Simulation summary

Within DFT-PBE, CuPt-ordered InGaAs₂ (space group R3m) (remark: doubtful) is found to have a G_Hill of 29.87 GPa, a Hill Young's modulus EH of 75.76 GPa, a Hill-averaged Poisson ratio of 0.268, a theoretical Vickers hardness (Hv, empirical model) of 4.510 GPa, a speed of sound (longitudinal, polycrystalline) of 4.258 km s⁻¹ and a speed of sound (shear waves, polycrystal) of 2.396 km s⁻¹.
Within MEAM (force field), Zr₃Cu (space group Pm-3m) (uniaxial strain ε = -1% along [111]) is found to have an E_strained − E_unstrained of 0.901 meV atom⁻¹ and a uniaxial normal stress (compression negative) of -1.429 GPa.
NiClI (space group R3m) (under 1 GPa) was studied in DFT (LDA), where its volume equals 21.2 Å^3/atom.
Within DFT-PBE, a 2D sheet of Ga₄TeSe₂S is found to have an electron band mass of 0.22 m_0.
Ti7NiSi8 (space group Cm) (+1.6% biaxial strain in the (100) plane) was studied in DFT-PBE, where its volume equals 15.1 Å^3/atom.
Within DFT-PBE, CdZnGe₂O₆ (space group R3) (remark: doubtful) is found to have a hole conductivity effective mass (directional harmonic mean) of 2.514 m_0.
GeSiC (space group Imm2) (under biaxial strain of -1% in the (001) plane) was studied in DFT-PBEsol, where its volume equals 14.0 Å^3/atom.
Within PBE+D3(BJ), hafnium ditelluride (space group P-3m1) (remark: without LO-TO splitting) is found to have a highest Γ-point phonon frequency of 186 cm^-1.
Within WC, niobium nitride (space group Fm-3m) (remark: doubtful) is found to have a D(E) averaged from about 0.2 eV below to about 0.2 eV above EF of 0.434 states/eV per atom.
Within rev-vdW-DF2, Sn₄Si₄C₅Ge₃ (space group P3m1) (under 1.5 GPa) is found to have a (V − V0)/V0 of -1.836 %.
Within DFT (LDA), WTi₃Se₅TeS₂ (space group P3m1) is found to have a D(E) averaged from about 0.4 eV below to about 0.4 eV above EF of 0.449 states/eV per atom.
SnGeO₄ (space group P2₁/c) (under biaxial strain of +1% in the (001) plane) was studied in PET-MAD-S 1.6 (machine-learned potential), where its E_strained − E_unstrained equals 2.322 meV atom⁻¹ and its mean in-plane stress σ∥ (positive = tensile) equals 3.428 GPa.